First-principles data

C interstitial (C_i) near the interface, nitrided SiO₂ on 4H-SiC polar faces, 5.5 Å into the amorphous SiO2 from interface 1, the Si face, (0001), of 4H-SiC against nitrided SiO2, bonded to 1 O + 1 Si at charge +2, bonded to 1 O + 2 Si at charge -1
functional: HSE06
remark: one site in one model; a metastable level; includes a wider rearrangement of the stack; this method missed its lab check; includes rebonding
vertical level above valence band of 4H-SiC (charge +1 to 0): 2.75 eV
relaxation energy after the vertical transition (charge +1 to 0): 2.62 eV
mass-weighted displacement ΔQ between the charge states (+1/0): 9.6 amu^½ Å